Simulation summary

When In2BAlAs4 [P3m1] is calculated with PET-OMat-S (machine-learned potential), the elastic constant C44 is 26.95 GPa.
When LiSr2Fe3O6 [Fmmm] is calculated with PBE+U, the formation energy is -2.02 eV per atom.
We ran DFT (PBEsol) on PbTaSbO6 [F-43m] and found that its density is 8.179 g/cm³, its mean distance to the nearest neighbour is 2.063 Å, its lattice constant a is 7.895 Å and its mean distance from the Pb site to its 12 nearest neighbours is 2.791 Å.
We ran r2SCAN meta-GGA on BeSiAs2 [P-6m2] and found that its density of states within about 0.2 eV of the Fermi level is 0.495 states/eV per atom and its mean Fermi velocity is 6.843 10⁵ m/s.
We ran r2SCAN meta-GGA on Pb4Nb2O9 [P-3m1] and found that its volume is 15.9 Å³ per atom.
When MnP-type NiGe is calculated with LDA (VWN), the density of states within about 0.2 eV of the Fermi level is 0.304 states/eV per atom.
We ran r2SCAN meta-GGA on MgZn2O3 [Cm] ((100) biaxial strain, ε = +2.4%) and found that its hole mass (harmonic mean over directions) is 0.819 m_e, its energy relative to the unstrained cell is 8.068 meV/atom and its mean in-plane stress, positive in tension is 4.617 GPa.
We ran rev-vdW-DF2 on Ni2OSCl2 [Pmm2] and found that its density of states within about 0.2 eV of the Fermi level is 0.464 states/eV per atom, its spin polarisation near the Fermi level is 30.15 % and its largest spin moment on one atom is 0.351 μB.
We ran DFT (PBEsol) on Pt2Mo-type MoNi2 ((001) biaxial strain, ε = +1%) and found that its longest distance from Ni to its first shell of neighbours is 2.616 Å and its strain normal to the (001) plane is -0.709 %.
We ran SevenNet-0 (machine-learned potential) on Pb2HfRuO6 [I4mm] and found that its formation energy is -1.76 eV per atom.
When InGaSe2 [P4/mmm] ((001) biaxial strain, ε = +4.5%) is calculated with DFT (PBE), the volume is 25.2 Å³ per atom.
We ran DFT-LDA on Sn2CGe [P-6m2] and found that its volume is 19.9 Å³ per atom.